| compound | space group | method | remark | energy relative to the composition-weighted average of K2S2O5 and Na2S2O5 in their P21/m forms [meV atom⁻¹] |
|---|---|---|---|---|
| K3NaS4O10 | Pm, #6 | PBEsol | doubtful: the cell and its end members may not have kept one structure | 4.578 |